We ran harmonic transition-state theory on RPBE//rev-vdW-DF2 on the elementary step BHBr₂* + * → BHBr* + Br* on Mo(111) (remark: a reactant or product has no intact minimum; further bonds break past the saddle) and found that its log10 k_fwd (s⁻¹) at 200 °C is 12.0, its log10 k_fwd (s⁻¹) at 300 °C is 12.1, its log10 k_fwd (s⁻¹) at 400 °C is 12.2 and its log10 of the reaction probability per incident gas molecule at 300 °C is 0.0.
We ran HSE06 (partly with r2SCAN force constants) + T-matrix and Boltzmann transport on a Co substitutional on C in 3C-SiC (q = +1, Co displaced from the lattice site on relaxation, similar to a vacancy–interstitial complex, without phonon–carrier scattering) (remark: the same calculation in r2SCAN missed its lab check on dopants that give free carriers; the defect's scattering is probably a little low; may not be converged in the phonon mesh; from a small supercell, whose images affect the defect strongly; rough, as a distortion around the defect is nearly unstable) and found that its n_defect for a 10% reduction in κ_L at room temperature is 2.3e+18 cm⁻³ and its n_defect for a 50% reduction in κ_L at room temperature is 3.1e+19 cm⁻³.
We ran r2SCAN+rVV10//rev-vdW-DF2 on PF adsorbed on Al/Co-terminated CoAl(110) (remark: the same calculation in rev-vdW-DF2 missed its lab check; the slab's lower magnetic state isn't used) and found that its reaction energy to form it from the gases HF, PH₃ and H₂ is -2.27 eV.
We ran LAK on r2SCAN geometries on a Zn atom (neighbours O at 1.87, 1.90, 1.96 and 2.32 Å; nearest metal Ga at 3.08 Å; 3.24 Å from the defect) at an O vacancy holding one H (charge 0; as H on metal; the missing O was bonded to 1 In, 1 Ga and 1 Zn; nearest metals Ga at 1.8 Å, Zn at 2.1 Å, In at 2.5 Å, Zn at 2.7 Å and Zn at 3.2 Å) in InGaZnO₄ in the amorphous state (remark: not checked against measurements; a learned potential made the glass; it may ionize in a larger cell; the isotropic part lacks core polarization; this form is never the stable one in HSE06) and found that its ⁶⁷Zn isotropic hyperfine parameter A_iso is 26.6 MHz, its principal value of A(⁶⁷Zn) with the smallest magnitude is 25.3 MHz, its principal value of A(⁶⁷Zn) with the second-largest magnitude is 26.0 MHz and its ⁶⁷Zn hyperfine principal value (largest in magnitude) is 28.6 MHz.
When an In atom (bonded to 6 O; 3.02 Å from the defect) at interstitial H (charge -1; as H on metal; nearest metals In at 1.8 Å, In at 2.0 Å, In at 2.9 Å, In at 2.9 Å and In at 3.0 Å) in indium zinc oxide (amorphous, 1 In per 1 Zn) is calculated with r2SCAN (remark: not checked against measurements; a learned potential made the glass; usually not the lowest form at this charge; without the cell's charged background, about 0.2 eV higher per unit of positive charge; with the core hole its sign may differ), the In 1s BE shift (initial state only) vs. mean In BE of the defect-free film is -0.81 eV and the initial-state ΔBE(In 1s) vs. the same atom without the defect is 0.03 eV.
When butylphosphonic acid adsorbed on Cu₂O(100) with 5.6 bridging OH/nm² (model of native copper oxide) (1.43 nm² supercell) is calculated with transition-state theory on optB88-vdW//r2SCAN+rVV10 (remark: not checked against measurements), the Arrhenius activation energy E_a,des for desorption of the intact molecule, T = 250 °C is 1.52 eV, the log10 of the molecular desorption rate constant in s⁻¹ at 150 °C is 2.6, the log10 of the molecular desorption rate constant in s⁻¹ at 250 °C is 6.1, the log10 of the molecular desorption rate constant in s⁻¹ at 350 °C is 8.4 and the log10 of the molecular desorption rate constant in s⁻¹ at 450 °C is 10.1.
We ran r2SCAN+rVV10 on one CH₄ molecule on suspended single-layer h-BN with a tetravacancy (one N plus its three neighbors) whose 6 edge atoms are substituted with O (TS geometry for crossing the membrane) and found that its highest harmonic normal-mode frequency of the guest with all host atoms fixed is 3372 cm^-1, its guest harmonic frequency ω (mode 2 in descending order, sheet held rigid) is 3312 cm^-1, its wavenumber of the guest's 3rd highest vibration in the harmonic approximation (sheet immobilized) is 3215 cm^-1, its ν_harm of the permeant's 4th highest vibration with the membrane immobilised is 3118 cm^-1, its ν_harm of the permeant's 5th highest vibration with the membrane immobilised is 1596 cm^-1 and its ν_harm of the permeant's 6th highest vibration with the membrane immobilised is 1571 cm^-1.
When H_Se defect in a free-standing InSe monolayer is calculated with r2SCAN+rVV10 with spin–orbit coupling (remark: such values missed their lab check), the (0/+) donor level above the valence band is 1.08 eV, the (0/+) donor level below the conduction band is 0.96 eV, the (+1/0) charge transition level relative to the vacuum level is -5.16 eV, the (-/0) acceptor level above the valence band is 1.46 eV, the (-/0) acceptor level below the conduction band is 0.59 eV and the (0/-1) charge transition level relative to the vacuum level is -4.78 eV.
When an O atom (neighbours Zn at 2.11 Å (which has 4 O), In at 2.12 Å (5 O), Zn at 2.20 Å (5 O), In at 2.32 Å (5 O); 2.54 Å from the defect) at an O vacancy (charge +2; the missing O was bonded to 3 In; nearest metals In at 2.3 Å, In at 2.6 Å, In at 2.6 Å, Zn at 2.9 Å and In at 2.9 Å) in In-Ga-Zn oxide (amorphous, 5:1:3 metal atomic ratio) is calculated with LAK with a full core hole on r2SCAN geometries (remark: such values missed their lab check; a learned potential made the glass), the shift in the O K-edge absorption threshold with respect to the same atom without the defect is -0.34 eV and the O K-edge NEXAFS centroid shift referenced to the same atom without the defect is 0.05 eV.
When the reaction O-H* + RuO4 → O-RuO3(OH)* at a full inhibitor layer of (dimethylamino)trimethylsilane (bound by SiMe3(NMe2) + H* → SiC3H9* + C2H7N; 2.8 per nm²), less one molecule per cell, on amorphous SiO2 with 4.1 OH per nm² (1.45 nm² cell) is calculated with optB88-vdW//r2SCAN+rVV10 (remark: not checked against measurements; one patch of a glass that a learned potential made; the slab has a lower form), the apparent barrier (transition state vs. separated reactants) is 0.95 eV, the E_a from the adsorbed state is 1.51 eV, the change in transition-state energy due to the inhibitor (inhibited − uninhibited, most favorable site on each) is 0.41 eV and the ΔE_r for forming the adsorbed products from the non-interacting reactants is 0.60 eV.
When one impact of a neutral 25 eV Ar atom on Si₀.₅Ge₀.₅(100)-p(2×2) (clean, buckled dimers) (incident along the normal, aimed at a point 0.1 Å from the highest Si atom, on a line that passes 0.10 Å from Si 0.9 Å below the top and 1.97 Å from Ge 3.1 Å below the top, slab at 0 K) is calculated with r2SCAN (remark: not checked against measurements; one trajectory, not a mean), the energy of the relaxed post-impact slab and all outgoing species at rest, relative to the initial slab plus the isolated projectile is 5.27 eV.
When an ordered monolayer of the thiol C11H24OS (R-SH → RS* + ½ H2, R = 11-hydroxyundecyl) on W(110) (clean surface) (packing density 3.54 molecules/nm², 1 per supercell) is calculated with rev-vdW-DF2, the number of gauche defects in the chains is 0 per cell, the average number of bonds between adsorbate and surface, N_b is 3 per molecule and the avg. bond length, adsorbate S to substrate W is 2.49 Å.